Simulation summary

YInS2 (space group P63/mmc)
functional: r2SCAN+rVV10
volume: 25.2 Å³ per atom

tetragonal Ba1 Mg1 O10 Si4 (space group P4/ncc)
functional: r2SCAN
volume: 14.3 Å³ per atom